[HSEsol] IrMgNa2O4 in P2/m, #10, Cl_O (6-fold site), 1 in 16: average DOS within approximately ±0.4 eV of the Fermi level = 0.009 states/eV per atom, M_tot per cell = 3 μ_B, largest local spin magnetic moment μ_spin = 0.586 μ_B
[SOGGA11] AgF6Hg in P-1, #2, V_F× (site 3 of 3), 32-atom cell: average DOS within approximately ±0.4 eV of the Fermi level = 0.223 states/eV per atom
[PBEsol] Ni2RuW in P4/mmm, #123, Pt_Ru, 1 in 8: average DOS within approximately ±0.4 eV of the Fermi level = 0.806 states/eV per atom
[rev-vdW-DF2] NaCl-type hafnium(IV) carbide, Bi_Hf, 1 in 16: average DOS within approximately ±0.4 eV of the Fermi level = 0.227 states/eV per atom
[WC] S2Sc3Si in Immm, #71, Si_S×, 30-atom cell: average DOS within approximately ±0.4 eV of the Fermi level = 0.284 states/eV per atom
[LAK] Fe3Ni2Pd3 in Cmmm, #65: average DOS within approximately ±0.4 eV of the Fermi level = 0.572 states/eV per atom, spin polarization near the Fermi level = -61.22 %, largest local spin magnetic moment μ_spin = 3.306 μ_B
[HSE12] PtPd6Cu in P4/mmm: average DOS within approximately ±0.4 eV of the Fermi level = 0.898 states/eV per atom
[r2SCAN+rVV10] V7Pd in I4/mmm: average DOS within approximately ±0.4 eV of the Fermi level = 0.983 states/eV per atom